compound, system, theory, remark, calculated supercell band gap at Γ in the product state [eV]
vitreous ZnSnO3, "reaction Zn-O + H2 → Zn-H + H-O of one molecule with one Zn-O bond, at one 2.06 Å bond picked as typical, with the attacked Zn bonded to 5 O, and the leaving O to 2 Sn and 2 Zn at angles of 104°, 109° and 110° to the bond", PBE0-D3(BJ) on r2SCAN+rVV10 geometries, a learned potential made the glass; reducing the cations instead may be far more favourable; the attacked bond doesn't fully break, 2.06